Calculated properties

- amorphous InGaZnO4, O atom (bonded to 1 Ga and 3 Zn; 3.16 Å from the defect) at interstitial H (charge -1; as a hydroxyl; nearest metals Zn at 2.5 Å, Zn at 2.6 Å, In at 2.6 Å, In at 2.8 Å and Ga at 2.9 Å): DFT-r2SCAN (remark: such values missed their lab check; a learned potential made the glass; metals trap two of the electrons, and in HSE06 such forms are almost never as stable as charge +1; includes a lasting rearrangement of the glass) ¹⁷O quadrupolar coupling constant C_Q -2.27 MHz, quadrupolar asymmetry parameter ηQ 0.84